Simulation summary

r2SCAN+SOC gives a ZnPtSr(10-10) slab (P-62m) (12.5 Å thick film) a work function φ of 2.27 eV.